## monoclinic Cu2TeSe2(001) surface (space group C2/m)
DFT-PBEsol results
remark: perhaps lowered by a distortion
E_surf: 0.05 J m-2

## Dy3Sc2S7 (space group C2/m), (31-1) surface
DFT (r2SCAN) results
E_surf: 0.67 J m-2

## trigonal Ag3In2(11-22) surface (space group P-3m1)
DFT (r2SCAN) results
remark: perhaps lowered by a distortion
E_surf: 0.44 J m-2

## monoclinic CuHgInTe3(20-1) surface (space group Cm)
DFT (r2SCAN) results
E_surf: 0.29 J m-2

## monoclinic Ge2SeS(10-3) surface (space group P21/m)
DFT (r2SCAN) results
E_surf: 0.14 J m-2

## orthorhombic zinc chromate (ZnCrO4) (space group Cmcm), (111) surface plane, NM calculation
DFT (r2SCAN) results
E_surf: 0.54 J m-2

## monoclinic K3TbCl6(010) surface (space group P21/c)
DFT (r2SCAN) results
E_surf: 0.21 J m-2

## cubic lead(IV) sulfide (PbS2) (space group Fd-3m), (211) surface plane
DFT (r2SCAN) results
remark: may be polar
E_surf: 0.08 J m-2

## orthorhombic La2Te(101) surface (space group Pnma)
r2SCAN+rVV10 results
remark: perhaps lowered by a distortion
E_surf: 0.74 J m-2

## tetragonal AgPN2(301) surface (space group I-42d)
r2SCAN+rVV10 results
remark: may be polar
E_surf: 2.01 J m-2

## orthorhombic Ca5Ga6O14(110) surface (space group Cmc21)
DFT (r2SCAN) results
E_surf: 1.07 J m-2

## Sr2Rh5B4 (space group Fmmm), (010) surface
DFT (r2SCAN) results
E_surf: 1.38 J m-2

## tetragonal MgGa2SiN4(112) surface (space group I-42m)
DFT (r2SCAN) results
remark: may be polar
E_surf: 2.77 J m-2

## Hg2TeO4 (space group C2/c), (021) surface
r2SCAN+rVV10 results
E_surf: 0.45 J m-2

## orthorhombic Ti2GaGe3(110) surface (space group Amm2)
DFT (r2SCAN) results
E_surf: 1.35 J m-2

## triclinic phosphorus (P) (space group P-1), (01-1) surface plane
r2SCAN+rVV10 results
E_surf: 0.15 J m-2

## tetragonal thorium germanate (ThGeO4) (space group I41/a), (110) surface plane
DFT (r2SCAN) results
E_surf: 1.25 J m-2

## W3Al2C (space group P4132), (210) surface
DFT (r2SCAN) results
E_surf: 2.38 J m-2

## tetragonal Y4TiN5(112) surface (space group I4/mmm)
DFT (r2SCAN) results
E_surf: 1.11 J m-2

## tetragonal ZrIn(110) surface (space group P4/mmm)
DFT (r2SCAN) results
E_surf: 1.32 J m-2

## tetragonal BaSr3Bi2O(001) surface (space group I4mm)
r2SCAN+rVV10 results
E_surf: 0.47 J m-2

## tetragonal MgZrN2(100) surface (space group I41/amd)
DFT (r2SCAN) results
E_surf: 1.31 J m-2

## M'-yttrium tantalate(010) surface
DFT (r2SCAN) results
E_surf: 0.81 J m-2

## cubic MgGa5O8(111) surface (space group F-43m)
DFT (r2SCAN) results
E_surf: 0.32 J m-2